- Y2RePt3Si4 (P-4m2): SevenNet-0 (machine-learned potential) lowest ω_opt(Γ) (< 0 if imaginary) 48.68 1/cm
- VHg5Ag2 (I4/mmm): PET-OMat-S (machine-learned potential) lowest ω_opt(Γ) (< 0 if imaginary) 32.11 1/cm
- C4H10Cl2N6O4Zn (#14), 8 GPa: DFT (r2SCAN) lowest ω_opt(Γ) (< 0 if imaginary) 60.33 1/cm, direction-averaged optical dielectric constant 3.075, directionally averaged long-wavelength refractive index 1.754
- C16H10ZnN4O2 (#2), 3 GPa: r2SCAN+D3(BJ) lowest ω_opt(Γ) (< 0 if imaginary) -47.85 1/cm
- MgCo4In3 (P4/mmm): MACE-MPA-0 (machine-learned potential) lowest ω_opt(Γ) (< 0 if imaginary) 91.36 1/cm
- FeMn2Ni2Pd (#156): PET-OMat-S (machine-learned potential) lowest ω_opt(Γ) (< 0 if imaginary) 103.2 1/cm
- B2CaS6Y (#148): SevenNet-0 (machine-learned potential) lowest ω_opt(Γ) (< 0 if imaginary) 10.11 1/cm
- Co2CuNi (#99): DFT (r2SCAN) lowest ω_opt(Γ) (< 0 if imaginary) 148.4 1/cm
- C2H7ClN4O5 (#14), 2 GPa: HSE06+D3(BJ) lowest ω_opt(Γ) (< 0 if imaginary) 59.85 1/cm
- ordered Ta0.5Nb0.5N (#44): DFT (PBEsol) lowest ω_opt(Γ) (< 0 if imaginary) 195.8 1/cm
- Ag3Au2Ni4 (#12): PET-OMat-S (machine-learned potential) lowest ω_opt(Γ) (< 0 if imaginary) 57.68 1/cm
- Sn7S5Se2 (C2/m): MACE-MPA-0 (machine-learned potential) lowest ω_opt(Γ) (< 0 if imaginary) -41.58 1/cm
- MnNi6Pd2 (#12): PET-OMat-S (machine-learned potential) lowest ω_opt(Γ) (< 0 if imaginary) 129.4 1/cm
- C14H8S6 (#14), 2 GPa: PET-OMat-S+D3(BJ) (machine-learned potential) lowest ω_opt(Γ) (< 0 if imaginary) 14.50 1/cm
- ordered Hg0.5Cd0.5S0.5Te0.5 (#160), biaxial ε_∥ = +2%, (0001) plane: rev-vdW-DF2 lowest ω_opt(Γ) (< 0 if imaginary) 16.23 1/cm
- In8Ga2AsPSb8 (C222): MACE-MPA-0 (machine-learned potential) lowest ω_opt(Γ) (< 0 if imaginary) 37.89 1/cm
- ordered AlAs0.875Sb0.125 (#146): MACE-MPA-0+D3(BJ) (machine-learned potential) lowest ω_opt(Γ) (< 0 if imaginary) 82.12 1/cm
- CsMgPbRb (#40): PET-MAD-S 1.6 (machine-learned potential) lowest ω_opt(Γ) (< 0 if imaginary) 30.02 1/cm
- La2MnCo3P4 (P-4m2): DFT (PBEsol) lowest ω_opt(Γ) (< 0 if imaginary) 108.9 1/cm
- Pb5SSe4 (Immm): SevenNet-0 (machine-learned potential) lowest ω_opt(Γ) (< 0 if imaginary) -52.02 1/cm
- AuCoIn4La12 (#189): DFT (PBEsol) lowest ω_opt(Γ) (< 0 if imaginary) -28.90 1/cm
- Bi2MnO6 (#162): PET-OMat-S (machine-learned potential) (remark: not the ground state) lowest ω_opt(Γ) (< 0 if imaginary) 62.64 1/cm
- Co2GdGe2 (#139): DFT (PBEsol) (remark: not the ground state) lowest ω_opt(Γ) (< 0 if imaginary) 118.9 1/cm
- BNi3Sr (#74): MACE-MPA-0 (machine-learned potential) lowest ω_opt(Γ) (< 0 if imaginary) 94.79 1/cm
- C10H6N2O4 (P-1), at 1.5 GPa: r2SCAN+D3(BJ) lowest ω_opt(Γ) (< 0 if imaginary) 56.04 1/cm
- Li8Cu (I4/mmm): PET-OMat-S (machine-learned potential) lowest ω_opt(Γ) (< 0 if imaginary) 125.3 1/cm
- InGaNSb (P3m1): DFT (PBEsol) lowest ω_opt(Γ) (< 0 if imaginary) 52.26 1/cm
- C2LaRu (#76): PET-OMAD-S (machine-learned potential) lowest ω_opt(Γ) (< 0 if imaginary) 51.58 1/cm
- RuTa6Ti (#139): PET-MAD-S 1.6 (machine-learned potential) lowest ω_opt(Γ) (< 0 if imaginary) 96.25 1/cm
- As2Sr3 (#43): PET-OMat-S (machine-learned potential) lowest ω_opt(Γ) (< 0 if imaginary) 61.49 1/cm
- As3AuO6 (#10): DFT (r2SCAN) lowest ω_opt(Γ) (< 0 if imaginary) -210.7 1/cm
- Y2CrTeO8 (Cmmm): PET-OMat-S (machine-learned potential) lowest ω_opt(Γ) (< 0 if imaginary) 57.99 1/cm